First-principles data

## an extra Cl atom in amorphous Ir45Ta55, mean over cells, most stable site half filled in equilibrium with ideal Cl2 gas
r²SCAN results
remark: not checked against measurements; the glass itself settled at a site, which makes this unsure; a most stable site has a host atom moved to another place, and a lower one may have been missed; a site's energy may be too low, if the glass itself settled; a learned potential made the glass
log₁₀ P (gas pressure P in bar) at 25 °C: 35.0
log₁₀ P (gas pressure P in bar) at 100 °C: 29.9
log₁₀ P (gas pressure P in bar) at 400 °C: 20.7